YPtGe2 (Immm), relaxed using the r2SCAN functional, a the shortest axis and c the longest by PBEsol + Boltzmann transport with a constant mean free path (remark: the same calculation in r2SCAN missed its lab check; so anisotropic that a polycrystal's value can lie far from the mean) -> apparent Hall density at T = 295 K based on the magnitude of the average R_H 2.10 ×10²² cm⁻³, Hall mobility at 295 K normalized to a 1 nm mean free path 1.23 cm²/(V s)
amorphous SiOC (9 at.% C, no H, modeled as Si42C10O64), reaction Si-C + H2S → Si-SH + H-C of one molecule with one Si-C bond, single typical site, bond length 1.93 Å, target Si coordination: 2 O and 2 C, leaving C coordination: 4 Si, angles to the bond at C: 108°, 111°, 127° by PBE0-D3(BJ) on r2SCAN+rVV10 geometries (remark: not checked against measurements; the glass is a bond-switching model) -> energy of the pre-reaction complex relative to the gas-phase molecule and the bare glass -0.48 eV
NbN (P-6m2), substitutional indium on the niobium site by optB86b-vdW on r2SCAN geometries (remark: not checked against measurements) -> heat of solution of indium (references: bulk In and bulk Nb) 5.11 eV
Re (P63/mmc), free-standing 1.25 nm diameter [2-1-10] nanowire, 23 atoms per repeat by PBEsol on rescaled r2SCAN geometries (remark: not checked against measurements) -> energy per atom relative to the bulk crystal at 0 K 1.047 eV/atom, effective surface energy γ_eff at 0 K (excess energy per nominal area) 3.59 J m-2
Mg at the (10-13)[1-210] symmetric tilt grain boundary of hcp Ru, solute swapped for a Ru atom 2.3 Å from the plane of the boundary, one per 0.67 nm² of boundary area by r²SCAN (remark: this method missed its lab check) -> E_seg relative to a substitutional site in bulk Ru (negative if bound) -0.31 eV
reaction In(CH3)3(g) + Si2Cl6(g) → In(SiCl3)(CH3)2(g) + SiCl3CH3(g) by PBE0-D3(BJ)//ωB97X-D3(BJ) (remark: not checked against measurements) -> heat of reaction ΔH at 298 K -79.1 kJ/mol
amorphous 1:3:6 indium-gallium-zinc oxide, Zn atom (neighbours O at 1.93, 1.99 and 2.00 Å; H at 1.65 Å; nearest metal Zn at 2.84 Å; 1.65 Å from the defect) at an O vacancy holding one H (charge -1; as H on metal; the missing O was bonded to 1 In, 1 Ga and 2 Zn; nearest metals Zn at 1.9 Å, Zn at 2.0 Å, Ga at 2.0 Å, In at 2.2 Å and Zn at 2.8 Å) by HSE06 ΔSCF on r2SCAN geometries (remark: not checked against measurements; a learned potential made the glass; it may ionize in a larger cell; metals trap two of the electrons, and in HSE06 such forms are almost never as stable as charge +1; without the cell's charged background, about 0.2 eV higher per unit of positive charge) -> ΔE_B(Zn 2p) with respect to the pristine-film Zn average 0.19 eV
silicon-rich a-SiN:H ([H] = 13 at.%, cell composition Si52N56H16), reaction Si-H + HBr → Si-Br + H2 of one molecule with one Si-H bond, scissile bond 1.48 Å, one site picked for a low-lying TS, Si reaction center bound to 1 H and 3 N, departing H bound to 1 Si by PBE0-D3(BJ) on r2SCAN+rVV10 geometries (remark: the glass is a bond-switching model) -> calculated zone-centre energy gap of the cell prior to the molecule's arrival 4.08 eV, calculated Γ-point band gap of the supercell in the pre-reaction complex 4.08 eV, calculated HOMO–LUMO gap of the transition-state cell at Γ 4.00 eV, calculated E_g(Γ) of the product cell 4.05 eV
Si0.5Ge0.5(100), with OH on each dimer's Si and H on its Ge, on alternate sides of the row, surface Si atom (bonded to O, Si and Ge, and to F of the adsorbate; 1.5 Å below the adsorbate-free surface's top heavy atom) beside reacted XeF2 (split into Xe (with no bond to the surface), F (on Ge) and F (on Si)), coverage 0.82 per nm² by PBEsol ΔSCF on r2SCAN+rVV10 geometries (remark: its lab check passed, but had no case like this; one random arrangement of the alloy; other products may be lower) -> Si 2p3/2 BE (vs. E_vac of the adsorbate-free surface, one-point calibration to experiment) 105.45 eV, Si 2p3/2 binding energy shift relative to the substrate peak 1.69 eV
Sn-alloyed polar Pca2₁ HfO2 with Sn on 6.25% of cation sites, (001) epitaxial film, biaxial strain of +2%, alloy modelled by one Hf30Sn2O64 SQS, spatially uniform switching by oxygen transit through the metal planes, via Pbcm by r2SCAN+rVV10 (remark: not checked against measurements) -> barrier height for polarization switching 174.2 meV per formula unit, energy of the switched state relative to the initial state, with the dopant sites unchanged 0.2 meV per formula unit, spontaneous polarisation along c, taken as half the switched charge 74.2 μC/cm²
w-AlN, substitutional sodium on the aluminum site, charge 0, spin 1, about Cs symmetry, nucleus: Al with 4 N at 1.87 to 1.88 Å, 1.88 Å from the atom with the most spin, mean of 2 alike by HSE (remark: the isotropic part lacks core polarization) -> ²⁷Al isotropic hyperfine coupling constant -14.6 MHz, b(²⁷Al) = (A_∥ − A_iso)/2 0.51 MHz
uncovered (111) face of gold, Si atom (in ClH2Si; bonded to 2 H and Cl, and to Au of the surface) of the adsorbed product of the step SiH2Cl2 → SiH2Cl* + Cl*, adsorbate coverage of 0.86 per nm² by RPBE ΔSCF on r2SCAN+rVV10 geometries (remark: not checked against measurements; the real surface's full reconstruction is left out; the product may have lower forms) -> Si 2p3/2 CLS (reference: Si bonded to 2 H and 2 Cl in SiH2Cl2 gas, adsorbate-free surface WF added) -3.64 eV
(101) surface of α-cristobalite SiO2 with 4.9 Q³ silanols/nm², band of the Hf-O stretch of OH bonded to Hf (mixed with the bend of OH bonded to Hf; the 3rd highest in wavenumber of 3 such; 2 modes per cell) at the reacting site before the step Hf-O-H* + SiH(NMe2)3 → Hf-O-SiH(NMe2)2* + HNMe2 (earlier: HfCl4 binds at O-H and loses Cl as HCl, then H2O replaces the grafted group's Cl with OH, releasing HCl (three times)), 1.6 nm² surface cell by r2SCAN+rVV10 (remark: such values missed their lab check in r2SCAN+rVV10) -> ω_harm (intensity-weighted mean) 546 cm-1, harmonic band position after H → D exchange 496 cm-1
amorphous Ga-Zn mixed oxide with a molar Ga-to-Zn ratio of 1:2, O atom (neighbours Ga at 1.82 Å (which has 4 O), Zn at 1.93 Å (4 O), Zn at 1.95 Å (4 O); 3.23 Å from the defect) at an O vacancy holding one H (charge -1; as H on metal; the missing O was bonded to 1 Ga and 2 Zn; nearest metals Zn at 1.4 Å, Ga at 1.6 Å, Zn at 2.3 Å, Zn at 3.2 Å and Zn at 3.3 Å) by HSE06 on r2SCAN geometries (remark: such values missed their lab check; a learned potential made the glass; metals trap two of the electrons, and in HSE06 such forms are almost never as stable as charge +1) -> NQCC C_Q for ¹⁷O 5.84 MHz, quadrupolar asymmetry 0.81
amorphous In-Zn mixed oxide with a molar In-to-Zn ratio of 1:3, Zn atom (bonded to 4 O; 3.62 Å from the defect) at an O vacancy (charge +2; the missing O was bonded to 4 Zn; nearest metals Zn at 1.5 Å, Zn at 1.9 Å, Zn at 2.8 Å, Zn at 2.9 Å and Zn at 3.0 Å) by r²SCAN (remark: such values missed their lab check; a learned potential made the glass; includes a lasting rearrangement of the glass) -> QCC C_Q for Zn-67 -7.9 MHz, quadrupolar asymmetry 0.60
N(CH3)2 ligand loss, Mo((CH3)3CN)2(N(CH3)2)2(ads) → Mo((CH3)3CN)2(N(CH3)2)(ads) + N(CH3)2(ads), on Mo(321) with 5.4 Si atoms/nm² preadsorbed, supercell area of 1.67 nm² by RPBE//rev-vdW-DF2 (remark: the top lies below the separated reactants or products) -> E_TS relative to the gas-phase reactant 1.13 eV, E_TS(covered) − E_TS(clean), both relative to the gas phase 1.31 eV
monoclinic ZrO2, substitutional yttrium on the zirconium site neighboring substitutional nitrogen on the oxygen site, charge -1, spin 1/2, on the O site with 4 Zr at a mean 2.21 Å, about C1 symmetry, nucleus: Zr with 6 O at 2.07 to 2.25 Å and 1 N at 2.25 Å, 2.25 Å from the atom with the most spin by r2SCAN on HSE06 geometries (remark: this charge is never the stable one; the isotropic part lacks core polarization; in a test radical the isotropic part was over 25% off the all-electron value) -> b(⁹¹Zr) (axial hf coupling, A∥ = a + 2b) 0.82 MHz
short-circuited bottom SrRuO3(001) (SrO-terminated) / tetragonal P4mm BaTiO3(001) / top Ag(001) capacitor, 17 cation planes thick, ending in TiO2, cubic perovskite SrRuO3 and fcc Ag strained to fit the film, abrupt single-domain model, polarized away from the top interface, reached by spontaneous reversal from the opposite polarity, planes counted from the interface that the polarization points away from by r2SCAN+rVV10 (remark: not checked against measurements) -> layer-resolved out-of-plane cation–anion polar shift (cation layer 7) 0.15 angstrom, layer-resolved out-of-plane cation–anion polar shift (cation layer 8) 0.13 angstrom, layer-resolved out-of-plane cation–anion polar shift (cation layer 9) 0.15 angstrom, layer-resolved out-of-plane cation–anion polar shift (cation layer 10) 0.13 angstrom, layer-resolved out-of-plane cation–anion polar shift (cation layer 11) 0.15 angstrom, layer-resolved out-of-plane cation–anion polar shift (cation layer 12) 0.13 angstrom
the gas-phase ligand exchange Ti(C2H5)Cl3 + Zn(C2H5)2 → Ti(C2H5)2Cl2 + Zn(C2H5)Cl by CCSD(T)//ωB97X-D3(BJ) (remark: not checked against measurements) -> heat of reaction ΔH at 298 K 14.0 kJ/mol
MoSi2 (I4/mmm), freestanding (101) thin film (t = 1.19 nm), 12 atomic layers thick, terminated on each side by Si 0.99 Å above the next Mo plane before relaxation, ordered top-side Cl adsorption at 7.4×10¹⁴ atoms/cm² by r²SCAN -> relaxed interlayer spacing d_1,2 (layers numbered from the top) 0.777 angstrom, relaxed interlayer spacing d_2,3 (layers numbered from the top) 0.988 angstrom, relaxed interlayer spacing d_3,4 (layers numbered from the top) 0.938 angstrom
thermal-mode ALD of Mo5Si3, step 1 Mo(CO)6, step 2 SiHCl3, step 3 H2, on the Si-terminated Mo5Si3(110) growth surface, doses: 10 Pa for 2 s then 100 Pa for 10 s then 100 Pa for 10 s, with 5 s purges by a mean-field microkinetic model on r2SCAN+rVV10//rev-vdW-DF2 (worse than guessing on published processes) (remark: this model missed its lab check; growth from the precursor alone may be false; the model has no sink for the precursor's carbon, so any that stays limits growth; some by-products' volatility is assumed; unlimited, CVD-like growth from an endless supply of gas, off the film's composition) -> net Mo gain per ALD cycle at a substrate temperature of 400 °C 0.21 atoms/nm², net Si gain per ALD cycle at a substrate temperature of 400 °C 0.23 atoms/nm²
monoclinic HfO2 (P21/c), Ca on Hf's site next to Nb on Hf's site, charge 0, spin 1/2, about C1 symmetry, nucleus: O with 3 Hf at 2.04 to 2.16 Å, 2.61 Å from the atom with the most spin by PBEsol on HSE06 geometries (remark: this charge is never the stable one) -> isotropic part of the ¹⁷O hyperfine tensor -9.49 MHz, uniaxial hyperfine constant b of the oxygen-17 nucleus (A∥ = a + 2b) -20.8 MHz, ¹⁷O quadrupole coupling constant -2.04 MHz, spin density integrated over the atom's Voronoi cell 0.134 electrons
amorphous Ga-Zn mixed oxide with a molar Ga-to-Zn ratio of 2:1, O atom (bonded to 2 Ga and 1 Zn at 1.80 to 2.07 Å), quenched sample no. 4, free of defects by r2SCAN with semicore states (remark: such values missed their lab check; a learned potential made the glass) -> NQCC C_Q for ¹⁷O 4.26 MHz
Mo(110)/a-SiO2/Mo(110) stack with 1.8 extra O atoms per nm², Si atom (bonded to 3 O at 1.65 to 1.71 Å and 1 C at 1.84 Å; bonded to the added C; 3.0 Å into the amorphous SiO2 from the electrode's outer plane) at C on O's site (1.4 Å outside the electrode's outer plane) in a stack by r2SCAN ΔSCF (remark: atoms' shifts narrowly missed their lab check; one small model of the interface; the stack has a lower, rebuilt form; the oxide's binding energies are probably too high) -> Si 2p CEBE (zero at E_F, scale calibrated to one measured line) 102.00 eV
WC (P-6m2), WC-type, (0001)[2-1-10] shear, other stress components relaxed by GGA-PBEsol -> true shear stress τ at γ = 1.4% 4.49 GPa, true shear stress τ at γ = 3.5% 11.1 GPa, true shear stress τ at γ = 7% 21.6 GPa, true shear stress τ at γ = 10.5% 30.9 GPa, true shear stress τ at γ = 14% 38.3 GPa
amorphous 4:1:1 indium-gallium-zinc oxide, O atom (bonded to 2 In and 1 Ga; to 3 In and 1 Ga without the defect; 3.48 Å from the defect) at an O vacancy holding one H (charge -1; as H on metal; the missing O was bonded to 4 In; nearest metals In at 1.8 Å, In at 2.1 Å, In at 2.5 Å, In at 2.5 Å and Ga at 3.4 Å) by r²SCAN (remark: not checked against measurements; a learned potential made the glass; it may ionize in a larger cell; metals trap two of the electrons, and in HSE06 such forms are almost never as stable as charge +1; without the cell's charged background, about 0.2 eV higher per unit of positive charge; with the core hole its sign may differ) -> O 1s binding energy shift in the initial-state approximation, relative to the O mean in the pristine film 0.21 eV, defect-induced initial-state shift in the O 1s binding energy of the same atom -0.29 eV
amorphous In-Ga mixed oxide with a molar In-to-Ga ratio of 1:1, Ga atom (neighbours O at 1.86, 1.88, 1.89, 1.97 and 1.98 Å; nearest metal Ga at 2.88 Å; 3.97 Å from the defect) at an O vacancy (charge +2; the missing O was bonded to 2 In and 1 Ga; nearest metals In at 2.1 Å, In at 2.7 Å, Ga at 3.0 Å, Ga at 3.0 Å and Ga at 3.2 Å) by r2SCAN ΔSCF (remark: not checked against measurements; a learned potential made the glass; includes a lasting rearrangement of the glass; without the cell's charged background, about 0.2 eV higher per unit of positive charge) -> ΔE_B(Ga 2p) with respect to the pristine-film Ga average -0.40 eV
amorphous In-Zn oxide (In:Zn = 1:2), Zn atom (bonded to 3 O at 1.89 to 1.91 Å), defect-free, quenched sample 4 by LAK on r2SCAN geometries (remark: such values missed their lab check; a learned potential made the glass) -> QCC C_Q for Zn-67 53.2 MHz
the gas-phase protolysis MoO2(CH3O)Cl + CH3OH → MoO2(CH3O)2 + HCl by PBE0-D3(BJ)//ωB97X-D3(BJ) (remark: the same calculation in ωB97M-V missed its lab check on transition metals' reaction enthalpies) -> heat of reaction ΔH at 298 K 18.7 kJ/mol
rutile (TiO2), substitutional rhenium on the titanium site, net magnetization 2 μB (q = +1), 3 μB (q = 0), metastable geometry for q = +1 by DD-r2SCAN (remark: the carrier changes its orbital on the way; depends on the cell's size; the host also self-traps holes; such barriers missed their lab check, and real ones can be far lower) -> Marcus barrier for hole capture in charge state 0 0.72 eV
amorphous Ga-Zn mixed oxide with a molar Ga-to-Zn ratio of 1:5, O atom (bonded to 1 Ga and 3 Zn; to 1 Ga and 2 Zn without the defect; 2.70 Å from the defect) at interstitial H (charge -1; as H on metal; nearest metals Zn at 1.7 Å, Zn at 2.0 Å, Zn at 2.4 Å, Zn at 2.5 Å and Zn at 2.9 Å) by HSE06 on r2SCAN geometries (remark: such values missed their lab check; a learned potential made the glass; usually not the lowest form at this charge) -> NQCC C_Q for ¹⁷O 3.38 MHz
amorphous Al2O3 on amorphous InGaZn4O7, O atom (bonded to 2 Al at 1.78 to 1.81 Å and 1 Zn at 2.20 Å; 4.1 Å from the defect's centre; 0.6 Å into the amorphous Al2O3 from the interface) at an O vacancy with 2 N in place of 2 O beside it (charge +3; spin moment 1 μB; 1.3 Å into the amorphous Al2O3 from the interface) in a stack by r2SCAN ΔSCF on HSE06 geometries (remark: atoms' shifts narrowly missed their lab check; one small model of the interface; the mean of any spin-split line; includes a wider rearrangement of the stack; atoms move off their sites) -> O 1s CLS vs. mean BE inside defect-free a-Al2O3 0.42 eV